Computed values

According to Stillinger-Weber (force field), Zn2STe in No. 156 has an elastic constant C44 of 28.08 GPa.

At the MACE-MPA-0 (machine-learned potential) level, barium tellurate (BaTeO4) in No. 88 shows an elastic constant C44 of 22.52 GPa, a Γ-point frequency of the computational cell's topmost phonon branch of 737.0 1/cm, an isotropic Poisson ratio (VRH) of 0.313, a longitudinal wave velocity of the polycrystalline aggregate of 4.213 km s⁻¹, a transverse elastic wave velocity in the polycrystal of 2.197 km s⁻¹ and a Debye temperature ΘD from the average sound velocity of 279.4 K.

At the PET-OMAD-S (machine-learned potential) level, MoZrCS in No. 187 shows an elastic constant C44 of 115.5 GPa.

At the MACE-MPA-0+D3(BJ) (machine-learned potential) level, Al5P2As3 in No. 160 shows an elastic constant C44 of 33.16 GPa, an isotropic Poisson ratio (VRH) of 0.323, a Vickers hardness HV from an empirical formula of 5.641 GPa, a longitudinal wave velocity of the polycrystalline aggregate of 6.651 km s⁻¹, a transverse elastic wave velocity in the polycrystal of 3.400 km s⁻¹ and a Debye temperature ΘD from the average sound velocity of 406.8 K.

According to PET-OMat-S (machine-learned potential), Bi2Tl4KRb in No. 166 has an elastic constant C44 of 2.85 GPa and an isotropic Poisson ratio (VRH) of 0.430.

According to PET-OMat-S (machine-learned potential), NbSiC2 in P3m1 has an elastic constant C44 of 10.35 GPa and an isotropic Poisson ratio (VRH) of 0.387.

According to DFT-PBE, wurtzite SiGe has an elastic constant C44 of 44.76 GPa, an isotropic Poisson ratio (VRH) of 0.199, a longitudinal wave velocity of the polycrystalline aggregate of 6.239 km s⁻¹, a transverse elastic wave velocity in the polycrystal of 3.824 km s⁻¹ and a Debye temperature ΘD from the average sound velocity of 449.1 K.

According to SevenNet-0 (machine-learned potential), ZnCdO2 in No. 115 has an elastic constant C44 of 40.68 GPa, an isotropic Poisson ratio (VRH) of 0.387, a longitudinal wave velocity of the polycrystalline aggregate of 5.001 km s⁻¹, a transverse elastic wave velocity in the polycrystal of 2.150 km s⁻¹ and a Debye temperature ΘD from the average sound velocity of 296.0 K.

At the PET-OMat-S (machine-learned potential) level, Ta3CrV2C6 in No. 174 shows an elastic constant C44 of 127.1 GPa, a Γ-point frequency of the computational cell's topmost phonon branch of 770.5 1/cm, an E_mix (ref. VTaC2 and CrTaC2, both P-6) of -25.37 meV/atom, an isotropic Poisson ratio (VRH) of 0.329, a longitudinal wave velocity of the polycrystalline aggregate of 6.441 km s⁻¹ and a transverse elastic wave velocity in the polycrystal of 3.255 km s⁻¹.

According to PET-OMat-S (machine-learned potential), CrVTe3 in No. 148 has an elastic constant C44 of 32.78 GPa, a Γ-point frequency of the computational cell's topmost phonon branch of 229.7 1/cm, an isotropic Poisson ratio (VRH) of 0.292, a longitudinal wave velocity of the polycrystalline aggregate of 3.480 km s⁻¹, a transverse elastic wave velocity in the polycrystal of 1.887 km s⁻¹ and a Debye temperature ΘD from the average sound velocity of 215.4 K.

At the PET-OMat-S (machine-learned potential) level, Cu2AgWTi in No. 107 shows an elastic constant C44 of 78.71 GPa, an isotropic Poisson ratio (VRH) of 0.356, a longitudinal wave velocity of the polycrystalline aggregate of 4.412 km s⁻¹, a transverse elastic wave velocity in the polycrystal of 2.089 km s⁻¹ and a Debye temperature ΘD from the average sound velocity of 285.4 K.

At the PET-OMat-S (machine-learned potential) level, In3Ga2 in I4/mmm shows an elastic constant C44 of 8.52 GPa.